1. MnCrSBr2 (space group Cm): r2SCAN+rVV10 volume per atom 22 A^3/atom
2. C2 Ho1 Li1 N4 (space group C2/m, no. 12): r2SCAN+rVV10 volume per atom 13 A^3/atom